DFT results

## Ge3 Nb1 Ta4 (I4/mcm)
SevenNet-l3i5 (machine-learned potential) results
V/N: 16.9 Å³ per atom